Computed values

crystal  space group  functional  remark  excess enthalpy over a mechanical mixture of Immm Pb2SnSe2Te and Immm Cd2SnSe2Te [meV per atom]
Cd3PbSn2Se4Te2  C2  PET-OMat-S (machine-learned potential)  doubtful: the cell and its end members may not have kept one structure  6.311